Computed values

Formula	Space group	Theory	Bulk modulus B_0 [GPa]
orthorhombic CaNaI3	Fddd, no. 70	r2SCAN meta-GGA	12